Calculated properties

NaLaS2 (R-3m), at 4.5 GPa by MACE-MPA-0 (machine-learned potential) -> elastic constant C44 32.08 GPa
rock-salt InP (Fm-3m) by r²SCAN -> elastic constant C44 34.55 GPa, Poisson's ratio (Hill average) 0.286, longitudinal speed of sound in a polycrystal 4.935 km/s, transverse speed of sound in a polycrystal 2.704 km/s, elastic Debye temperature 326.7 K; vs expt.: InP (F-43m): Poisson's ratio 0.36, longitudinal speed of sound 4.99 km/s, transverse speed of sound 3.1 km/s; InP (zincblende, F-43m): Debye temperature 321 K (0 K)
In2ScGaO6 (P-6m2), on the lattice of In2ScAlO6 by MACE-MPA-0 (machine-learned potential) -> elastic constant C44 76.32 GPa, Poisson's ratio (Hill average) 0.332, longitudinal speed of sound in a polycrystal 6.598 km/s, transverse speed of sound in a polycrystal 3.310 km/s, elastic Debye temperature 479.2 K
In3Br2I (P-6m2) by SevenNet-0 (machine-learned potential) -> elastic constant C44 4.58 GPa, Poisson's ratio (Hill average) 0.363, longitudinal speed of sound in a polycrystal 1.957 km/s, transverse speed of sound in a polycrystal 0.907 km/s, elastic Debye temperature 89.39 K
RhNi2Cu2 (I4/mmm) by PET-OMat-S (machine-learned potential) -> elastic constant C44 103.2 GPa, Poisson's ratio (Hill average) 0.341, longitudinal speed of sound in a polycrystal 5.254 km/s, transverse speed of sound in a polycrystal 2.582 km/s, elastic Debye temperature 377.7 K
STeW (P-6m2, no. 187) by PBE+D3(BJ) -> elastic constant C44 26.97 GPa
gamma-InSe (R3m) by optB88-vdW -> elastic constant C44 9.32 GPa, Poisson's ratio (Hill average) 0.276
zinc silicon nitride (ZnSiN2) (P3m1, no. 156) by SevenNet-l3i5 (machine-learned potential) -> elastic constant C44 66.93 GPa, Poisson's ratio (Hill average) 0.307, longitudinal speed of sound in a polycrystal 7.825 km/s, transverse speed of sound in a polycrystal 4.130 km/s, elastic Debye temperature 622.2 K